Calculations on one impact of a neutral 25 eV Ar atom on SiO2 α-cristobalite (101) surface with 4.9 Si–H/nm² (incident along the normal, on a line that passes 0.66 Å from H 0.8 Å above the top and 1.16 Å from Si 0.5 Å below the top, slab at 0 K) with r²SCAN molecular dynamics (remark: the total energy wasn't well conserved; one trajectory, not a mean) yield a highest single-atom silicon recoil energy in the target of 3.40 eV, a highest single-atom oxygen recoil energy in the target of 4.70 eV and a highest single-atom hydrogen recoil energy in the target of 2.31 eV.